DFT results

1. (Na, F) co-substituted perovskite BaTiO3 (1 Na on Ba sites and 1 F on O sites per 8 formula units), most favorable arrangement found, cell and ions relaxed, space group P1, referred to pseudo-cubic axes a ≤ b ≤ c: r2SCAN+rVV10 (remark: not checked against measurements; functionals give different space groups; the cell is polar, so this may be a frozen ferroelectric's response; includes local shifts around the defects) ionic contribution to the polarization based on formal charges 21.4 μC/cm²
2. perovskite KTaO3 with 1 Ta replaced by Nb in a supercell of 8 formula units, stress-free, space group Pm-3m, pseudocubic axes a ≤ b ≤ c: LDA (remark: not checked against measurements; functionals disagree on whether it's polar; the soft mode is very sensitive to the pseudopotentials; includes local shifts around the defects) ionic contribution to the polarization based on formal charges 0.0 μC/cm²